Compound, Symmetry, Theory, States at the Fermi level [per eV per atom]
orthorhombic palladium gold silicide (Pd₆Au₂Si), "Amm2, No. 38", r²SCAN, 0.37
V4Pt5Zn, P4/mmm, r²SCAN, 0.64
BaCaAg4, P6/mmm, r²SCAN, 0.30
orthorhombic rubidium silver vanadium telluride (Rb₂Ag₂VTe₄), "C222, No. 21", r²SCAN+rVV10, 0.26